Calculated properties

Calculations on Cl diffusion along the Σ11 (113)[1-10] symmetric tilt grain boundary in fcc Au with RPBE (remark: the same calculation in r2SCAN missed its lab check) yield an E_m of the substitutional Cl–Au vacancy pair along [1-10] of 0.72 eV, an E_m of the substitutional Cl–Au vacancy pair along [33-2] of 0.91 eV, a Cl interstitial(cy) migration barrier along [1-10] of 0.18 eV and a Cl interstitial(cy) migration barrier along [33-2] of 0.29 eV.
Calculations on Al on Ga's site next to a vacancy of Ga in wurtzite GaN (space group P63mc) (net spin 3 μB at charge 0 and 2 μB at charge -1) with HISS (remark: the spin is unsure; this method missed its lab check) yield a trap level E_t − E_v (0/−1) of 1.82 eV and a trap depth E_c − E_t (0/−1) of 2.23 eV.
With r²SCAN, we obtain for an O atom (bonded to 2 Ga and 1 Zn; 3.14 Å from the defect) at an O vacancy holding one H (charge +1; as H on metal; the missing O was bonded to 3 Ga; nearest metals Ga at 1.8 Å, Ga at 1.8 Å, Ga at 2.0 Å, Zn at 2.9 Å and Ga at 3.0 Å) in amorphous gallium zinc oxide with an atomic Ga:Zn ratio of 5:1 (remark: such values missed their lab check; a learned potential made the glass) a nuclear quadrupole coupling constant C_Q of ¹⁷O of 5.76 MHz and an electric field gradient asymmetry parameter of 0.25.
Calculations on a single Pd adatom on the Mo(211) surface with r2SCAN+rVV10 (remark: this method missed its lab check on barriers; the slab's magnetism may be an artefact) yield a hopping barrier along the easiest diffusion direction of 0.302 eV and a hopping diffusion barrier along the second easiest direction of 1.280 eV.
With PBEsol ΔSCF on r2SCAN+rVV10 geometries, we obtain for a Si atom (in SiH3; bonded to 3 H, and to 3 Cu of the surface) of the adsorbed product of the step SiH3(NiPr2) → SiH3* + NiPr2* on adsorbate-free Cu (111) facet (coverage = 1.14/nm2) (remark: its lab check passed, but had no case like this; the product may have lower forms) an E_B(Si 2p3/2) (E_F = 0, calibrated to one experimental line) of 99.71 eV.
With r²SCAN, we obtain for an In atom (bonded to 6 O at 2.10 to 2.32 Å) in amorphous multicomponent oxide with In, Ga and Zn cations in a mole ratio of 2:1:1 (defect-free quenched configuration #8) (remark: such values missed their lab check, which had only other elements; a learned potential made the glass) a ¹¹⁵In NQCC (C_Q) of 53 MHz and an electric field gradient asymmetry parameter of 0.48.
Calculations on vanadium impurity atoms dissolved in RhAl (rhodium aluminide) (space group Pm-3m) (element-rich limits at μ_i = μ_i(pure element) or where a vacancy formation energy reaches zero, other compounds neglected) with RPBE on r2SCAN geometries (remark: the same calculation in r2SCAN missed its lab check; this route is in doubt) yield an equilibrium activation energy for diffusion by the Rh vacancy mechanism, relative to its most stable site (Rh-rich limit) of 6.59 eV and an equilibrium activation energy for diffusion by the Rh vacancy mechanism, relative to its most stable site (Al-rich limit) of 3.15 eV.
With LAK ΔSCF on r2SCAN geometries, we obtain for an In atom (with a share of the trapped electrons; neighbours O at 2.19, 2.24, 2.28 and 2.38 Å; nearest metal In at 2.81 Å; 2.91 Å from the defect) at interstitial H (charge -1; as a hydroxyl; nearest metals Zn at 2.4 Å, In at 2.6 Å, In at 2.9 Å, In at 3.0 Å and In at 3.0 Å) in amorphous indium zinc oxide with an atomic In:Zn ratio of 5:1 (remark: not checked against measurements; a learned potential made the glass; the structure isn't a minimum in HSE06; it may ionize in a larger cell; metals trap two of the electrons, and in HSE06 such forms are almost never as stable as charge +1; includes a lasting rearrangement of the glass; without the cell's charged background, about 0.2 eV higher per unit of positive charge) an In 3d binding energy relative to the average for indium in the defect-free film of 0.02 eV.
With harmonic transition-state theory on r2SCAN+rVV10//rev-vdW-DF2, we obtain for ScCl3* → ScCl2* + Cl* on Al/Sc-terminated Al3Sc(111) with 8.6 preadsorbed CH3 per nm² (lateral cell area: 1.16 nm²) (remark: the same calculation in rev-vdW-DF2 missed its lab check on clean surfaces' barriers; any barrier to entering the layer is left out; only an estimate, as no saddle converged; may be too fast, as any rise to the separated fragments isn't counted) a log10 γ (reaction probability per gas-phase collision with the surface, no blocking by the layer, 300 °C) of -7.3.
Calculations on CCHC* dissociation into CHC* and C* on Ir(211) with 5.5 preadsorbed O atoms per nm² (lateral cell area: 1.09 nm²) with harmonic transition-state theory on RPBE//rev-vdW-DF2 yield a log10(k_1/s⁻¹), forward step, T = 200 °C of -3.6, a log10(k_1/s⁻¹), forward step, T = 300 °C of -0.7, a log10(k_1/s⁻¹), forward step, T = 400 °C of 1.3 and a base-10 logarithm of the per-site reverse rate constant in s⁻¹ at 300 °C and unit coverages of -5.7.
With PBEsol on HSE06 geometries, we obtain for the Cu–Na complex (CuZn–NaZn) in ZnO (zinc oxide) (q = 0, S = 1, approx. Cs point group) a total spin population on the Cu atoms of 0.79 electrons, a total spin population on the Na atoms of 0.00 electrons, a total spin population on the O atoms of 1.06 electrons and a total spin population on the Zn atoms of 0.15 electrons.
With HSE, we obtain for B on Si's site next to C on N's site in Si2N2O (space group Cmc21) (charge -1, spin 1/2, about C1 symmetry, nucleus: N with 3 Si at 1.72 to 1.73 Å, 2.83 Å from the atom with the most spin) a smallest-magnitude principal value of the ¹⁴N hyperfine tensor of 6.36 MHz, an intermediate-magnitude principal value of the ¹⁴N hyperfine tensor of 6.42 MHz, a principal ¹⁴N hyperfine coupling constant of largest magnitude of 10.6 MHz and a part of the ¹⁴N hyperfine constant a_iso due to core-electron spin polarization of -1.16 MHz.
With HSE, we obtain for the Al–Cu complex (Al_Hf–Cu_i) in baddeleyite-type hafnia (charge +3, spin 1/2, about C1 symmetry, nucleus: O with 3 Hf at 2.14 to 2.20 Å, with the most spin) an a_iso(¹⁷O) of -50.1 MHz, a ¹⁷O anisotropic hfi parameter (A∥ − a)/2 of -117 MHz, a ¹⁷O nuclear quadrupole coupling e²Qq/h of -12.2 MHz, an asymmetry parameter η of 0.04, a spin density integrated over the atom's Voronoi cell of 0.743 electrons and a s contribution to the site's PAW-sphere spin magnetisation of 0.012 electrons.
Calculations on the reaction Ru(Cp)* + O* → Ru* + cyclo[CH(O)CHCHCHCH]* on Ru(10-15) with harmonic transition-state theory on rev-vdW-DF2 (remark: this method missed its lab check on barriers; an adsorbate's ring lies on the surface, and has nearly left its metal; the saddle is only one stage's, and another may be higher; the barrier may be far too high, as the path may not begin at the reactant's lowest pose; DFT didn't follow the whole path) yield a log10 of the forward reaction rate per site in s⁻¹ at unit coverages and 200 °C of -12.3, a log10 of the forward reaction rate per site in s⁻¹ at unit coverages and 300 °C of -7.9 and a log10 of the forward reaction rate per site in s⁻¹ at unit coverages and 400 °C of -4.8.
With RPBE//rev-vdW-DF2, we obtain for atomic F adsorbed on Al-terminated NiAl(100) (remark: the same calculation in rev-vdW-DF2 missed its lab check on binding energies) an adsorption free energy in the harmonic approximation at 200 °C and 10 Pa of -4.61 eV, an adsorption free energy in the harmonic approximation at 300 °C and 10 Pa of -4.41 eV and an adsorption free energy in the harmonic approximation at 400 °C and 10 Pa of -4.21 eV.
With HSE06 ΔSCF on r2SCAN geometries, we obtain for a Zn atom (neighbours O at 1.92, 1.98 and 2.00 Å; H at 1.60 Å; nearest metal Zn at 2.69 Å; 1.6 Å from the defect) at an O vacancy holding one H (charge -1; as H on metal; the missing O was bonded to 1 In and 3 Zn; nearest metals Zn at 1.9 Å, Zn at 2.1 Å, In at 2.3 Å, Zn at 2.4 Å and Zn at 2.8 Å) in amorphous indium zinc oxide with an atomic In:Zn ratio of 1:2 (remark: not checked against measurements; a learned potential made the glass; it may ionize in a larger cell; metals trap two of the electrons, and in HSE06 such forms are almost never as stable as charge +1; without the cell's charged background, about 0.2 eV higher per unit of positive charge) a Zn 2p binding energy relative to the average for zinc in the defect-free film of 0.18 eV.
With CCSD(T)//ωB97X-D3(BJ), we obtain for gas-phase negative ion formation via e⁻ + OsF5 → OsF4 + F⁻ (remark: not checked against measurements; a ground state's spin is unsure) a thermochemical threshold at 0 K of -0.34 eV.
With r²SCAN, we obtain for an O atom (of a hydroxyl; neighbours Zn at 1.93 Å (which has 4 O), Zn at 1.97 Å (3 O); H at 0.971 Å; 0.97 Å from the defect) at interstitial H (charge -1; as a hydroxyl; nearest metals Zn at 2.4 Å, Zn at 2.5 Å, Zn at 2.6 Å, Zn at 2.6 Å and Ga at 3.2 Å) in amorphous gallium zinc oxide with an atomic Ga:Zn ratio of 1:2 (remark: not checked against measurements; a learned potential made the glass; metals trap two of the electrons, and in HSE06 such forms are almost never as stable as charge +1; includes a lasting rearrangement of the glass; without the cell's charged background, about 0.2 eV higher per unit of positive charge; with the core hole its sign may differ) an initial-state chemical shift of the O 1s binding energy from its mean in the defect-free film of 0.23 eV and an initial-state O 1s core-level shift (CLS) from the same atom's binding energy in the pristine structure of 0.78 eV.
Calculations on the reaction O-SiH2Me* + NH3 → O-SiHMe(NH2)* + H2 (co-reactant's ligand exchange; following O-H* + SiH3Me → O-SiH2Me* + H2; the grafted Si is bonded to one O of the surface) on OH-terminated α-cristobalite SiO2(101) with 4.9 OH nm⁻² as single silanols (lateral cell size 1.63 nm²) with transition-state theory on RPBE//r2SCAN+rVV10 (remark: r2SCAN+rVV10 missed its lab check on barriers; a higher saddle may lie on the way) yield a log10 of the reaction rate per free site (s⁻¹) from the gas phase at 1 Torr and 100 °C of -13.9, a log10 of the reaction rate per free site (s⁻¹) from the gas phase at 1 Torr and 200 °C of -10.9, a log10 of the reaction rate per free site (s⁻¹) from the gas phase at 1 Torr and 300 °C of -9.0, a log10 of the reaction rate per free site (s⁻¹) from the gas phase at 1 Torr and 400 °C of -7.6, a log10 of the rate constant (s⁻¹) for reaction from the adsorbed state at 100 °C of -8.0 and a log10 of the rate constant (s⁻¹) for reaction from the adsorbed state at 200 °C of -4.1.
Calculations on Rh diffusion via vacancies in AlOs (space group Pm-3m) (occupying the Al lattice site, associated with a missing Al atom) with optB86b-vdW on r2SCAN geometries (remark: not checked against measurements; a lower, disordered structure isn't counted; in the lowest pair an atom of Os has filled the Al vacancy and left its own site empty) yield a vacancy–solute binding energy, positive for attraction of 0.89 eV.
Calculations on a surface F atom (bonded to Si, and to Hf of the adsorbate; 0.1 Å below the adsorbate-free surface's top heavy atom) beside intact adsorbed HfF4 on β-Si3N4(0001) with 6.0 F and 6.0 NH per nm² (coverage 0.67 per nm²) with r2SCAN ΔSCF on r2SCAN+rVV10 geometries (remark: its lab check passed, but had no case like this) yield a F 1s binding energy (referenced to the vacuum level of the adsorbate-free surface, calibrated to one measured line) of 692.85 eV.
Calculations on the reaction HOCl + GeH2(OH)(SiH3) → HCl + GeH2(OH)(OSiH3) in aqueous solution (1 M undissociated species in pure water, implicit solvent only) with r2SCAN-D4/SMD//B3LYP-D4 (remark: checked against only a few measurements) yield a G(products) − G(reactants) at 25 °C of -360.7 kJ mol⁻¹.
With ωB97X-D3(BJ), we obtain for gaseous SiI2(CH2CH3)2 an electric dipole magnitude of 2.38 D.
Calculations on single Sr atom on freestanding monolayer 1H-TaS2 with an O_S substitutional defect in the upper face with RPBE on rev-vdW-DF2 geometries (remark: not checked against measurements) yield an E_b(top→bottom) through the sheet, referenced to the landing site of 3.59 eV and a through-layer migration barrier for an atom landing on the lower face, relative to its landing site of 3.11 eV.
With DD-r2SCAN, we obtain for interstitial H in cubic Sc2O3 (space group Ia-3) (net spin 1 μB at charge 0 and 0 μB at charge -1) (remark: one charge is never the lowest (negative U)) a trap level E_t − E_v (0/−1) of 2.75 eV and a trap depth E_c − E_t (0/−1) of 3.96 eV.
Calculations on the Fe interstitial (Fe_i) in AlAs4In3 (space group P-43m) (alloy with ordered site occupancies) with HSE (remark: a lower state may be missing; this method missed its lab check on levels) yield a ZPL energy for hole capture by the +1 charge state of 0.76 eV, a reorganisation energy λ for hole capture by a centre of charge +1 of 0.62 eV, an average phonon energy for hole capture in charge state +1 of 15 meV, a lower bound on the Huang–Rhys factor S for hole capture in charge state +1 of 41.7 and a classical activation barrier to radiationless hole capture at a centre of charge +1 of 0.01 eV.
With r2SCAN+rVV10, we obtain for tetragonal SrTiO3(001) (TiO2 termination), clean at the outset, carrying 7.4 adsorbed HF per nm² (A = 1.21 nm² per surface cell) (remark: a rebuilt layer, which a real surface needn't reach) an avg. Bader partial charge prior to modification, surface Sr binding 1 added F of 1.62 e, a mean Bader charge of surface Sr bonded to 1 added F, after modification of 1.63 e, an avg. Sr-O back bond length, surface before modification, intact bonds, surface Sr with 1 added F of 2.697 Å and an average length of the unbroken Sr–O back bonds after surface modification, for surface Sr atoms with 1 added F attached of 2.722 Å.
With r²SCAN, we obtain for a free-standing 0.2 nm thick (11-20) film of Cu2Al3 (space group P-3m1) (1 atomic layer, 300 K, current along [0001]) (remark: not checked against measurements) a ballistic conductance divided by width (G_b/W) of 3.56 G₀/nm, a ballistic conductance per unit cross-sectional area of 1.35 ×10¹⁵ S/m², a ballistic conductance per unit area relative to bulk of 2.53 and a bulk-normalized conductivity (CRTA, same τ as bulk) of 1.95.
Calculations on the splitting of surface-bound RuCl4 into adsorbed RuCl3 and one chlorine adatom on the aluminum-terminated (100) face of RuAl precovered with 16.7 hydrogen atoms per square nanometer (lateral cell area: 1.07 nm²) with harmonic transition-state theory on rev-vdW-DF2 (remark: this method missed its lab check on clean surfaces' barriers; the layer rearranges into a higher form than its reference, and a lower one may exist; it may split as it lands; may be too fast, as any rise to the separated fragments isn't counted) yield a log10(k_1/s⁻¹), forward step, T = 200 °C of 5.2, a log10(k_1/s⁻¹), forward step, T = 300 °C of 6.5 and a log10(k_1/s⁻¹), forward step, T = 400 °C of 7.5.
Calculations on MoSi2 thermal ALD using Mo(CO)6 first, SiCl4 second and H2 third, on the Mo/Si-terminated tetragonal MoSi2(110) substrate (doses: 10 Pa for 2 s then 100 Pa for 10 s then 100 Pa for 10 s, with 5 s purges) with a mean-field microkinetic model on RPBE//rev-vdW-DF2 (worse than guessing on published processes) (remark: this model missed its lab check; growth from the precursor alone may be false; the model has no sink for the precursor's carbon, so any that stays limits growth; etching; that may be false, as this functional puts deposition too far uphill; etching may be this functional's error) yield a net per-cycle Mo growth at 400 °C of -0.61 atoms/nm² and a net per-cycle Si growth at 400 °C of -1.2 atoms/nm².
With B2GP-PLYP-D3(BJ)//ωB97X-D3(BJ), we obtain for the gas-phase dissociation SbCl3(NHMe2) → SbCl2(NHMe2) + Cl (remark: not checked against measurements) a bond strength (BDE, 0 K) of 3.47 eV.
Calculations on Re on Sn's site in rutile SnO2 (space group P42/mnm) (net spin 1 μB at charge +2 and 2 μB at charge +1) with HISS + one-dimensional multiphonon theory with HSE06 coupling (remark: other routes probably dominate; such values missed their lab check badly, and real capture can be far faster) yield a σ_n (direct multiphonon, 300 K, q = +2) of 6.9e-22 cm².